First-principles data

hexagonal Fe4SnC2Se in P-6m2, with the lattice vectors of V4SnC2Se by PBEsol+DMFT → largest lasting moment of a d shell in the paramagnet 1.474 μB, largest instantaneous moment of a d shell 2.223 μB, mass enhancement of the quasiparticles 2.550
tetragonal MgCu2TiSe4 in I-4, with the lattice vectors of MgCu2TiS4 by PBEsol (remark: doubtful) → mean electron effective mass 1.13 m_e
tetragonal Sr3AsClBr2 in P4/mmm by HSE06 → theoretical smallest direct gap 2.319 eV, hole mass (harmonic mean over directions) 0.407 m_e
rhombohedral ordered Hg0.25Cd0.75Se0.5Te0.5 in R3m, with the lattice vectors of HgZn3Se2Te2 by AK13 → theoretical smallest direct gap 1.258 eV
TmBi2O4Cl in P4/mmm by HSE06 → theoretical band gap 0.00 eV
cubic Laves phase lanthanum dialuminide in Fd-3m by PBEsol → formation energy -0.51 eV/atom; vs experiment: formation enthalpy = -36 kcal/mol, or -0.52 eV/atom (298 K)
BaNi2Si in P63/mmc by PBEsol+DMFT → largest lasting moment of a d shell in the paramagnet 0.060 μB, largest instantaneous moment of a d shell 0.940 μB, mass enhancement of the quasiparticles 1.201
LiTaO3 in R-3c, +6.75% shear strain between [0001] and [1-100] by mTASK → theoretical smallest direct gap 4.375 eV; vs experiment: unstrained LiTaO3 (R3c): smallest direct gap = 4.9 eV (298 K)
hexagonal Ni3Au in P63/mmc by HSE06 (remark: doubtful) → formation energy -0.10 eV/atom
tetragonal ordered Sr0.5Ca0.5CrO4 in I-4m2 by r²SCAN → elastic constant C33 184.7 GPa, elastic constant C44 29.63 GPa, Poisson's ratio (Hill average) 0.345, longitudinal speed of sound in a polycrystal 5.549 km/s, transverse speed of sound in a polycrystal 2.701 km/s, elastic Debye temperature 370.1 K
monoclinic SrP2 in P21/m by PET-OMAD-S (machine-learned potential) → formation energy -0.78 eV/atom
tetragonal Pd3Ni5 in P4/mmm by r²SCAN → net magnetic moment 0.59 μB/atom
orthorhombic BeCd3TeS3 in Amm2, with the lattice vectors of BeHg3TeS3 by BEEF-vdW → median energy of the optical transitions 4.824 eV
cubic MoCr4Al in F-43m, +0.75% axial strain in the [110] direction by r²SCAN → volume 12.7 Å³/atom
tetragonal Rb2SrCdP2 in P-4m2 by r²SCAN (remark: doubtful) → hole mass (harmonic mean over directions) 1.150 m_e
monoclinic HfZrPtSe6 in Cm by r²SCAN (remark: doubtful: it includes the strain energy of another functional's geometry) → formation energy -1.14 eV/atom